Formula, Space group, Theory, Formation enthalpy [eV atom⁻¹], expt.
Zr2InN, P63/mmc, r²SCAN+rVV10, -1.27, -
calcium thiogallate, "Imma, no. 74", r²SCAN, -1.09, -
Tl₂MnGeTe₄, "I-42m, no. 121", r²SCAN+rVV10, -0.34, -
Sc₄PS₃, "Pm-3m, no. 221", r²SCAN, -2.04, -
Co₇Ge, "Pmm2, no. 25", r²SCAN, 0.03, -
Ag2MgSiS4, Pc, r²SCAN, -0.79, -
FeIrO₄, "I4₁md, no. 109", r²SCAN, -1.18, -
CsYHgSe₃, "Cmcm, no. 63", HSE06+D3, -1.47, -
Tl2HgCl8, C2/m, r²SCAN+rVV10, -0.89, -
SbAsSe₃, "Pnma, no. 62", r²SCAN+rVV10, -0.19, -
TiTa₄Nb₄, "I4/mmm, no. 139", r²SCAN+rVV10, 0.02, -
YHf₃Ir₂, "Fd-3m, no. 227", r²SCAN, -0.64, -
3R-MoS2, R3m, HSE06+D3, -0.97, "MoS2 (P63/mmc): formation enthalpy = -65.8 kcal/mol (298 K, crystalline, fluorine bomb calorimetry)"
Sc₅AsSe₄, "R-3m, no. 166", r²SCAN, -1.79, -
Ag₂ZnSiSeS₃, "Cm, no. 8", r²SCAN, -0.54, -
Co3Ni5, P2/m, r²SCAN, 0.00, -
ThNiSi, "I4₁md, no. 109", r²SCAN, -0.83, -
MgSeO4, Cmcm, r²SCAN+rVV10, -1.62, MgSeO4 (phase not stated): formation enthalpy = -968.51 kJ/mol (298 K)
Rb₂SnP₂, "Ibam, no. 72", HSE06, -0.41, -
Ag16Mg8Ge7O28(CO4), I-4, r²SCAN, -1.45, -
Nb₅S₄, "I4/m, no. 87", r²SCAN+rVV10, -1.04, -
Ta4Nb8O28BrF3, Cmmm, HSE06, -2.74, -
AgZn₃GaSe₅, "P1, no. 1", r²SCAN+rVV10, -0.69, -
LiZrGa₂, "P4/mmm, no. 123", r²SCAN, -0.53, -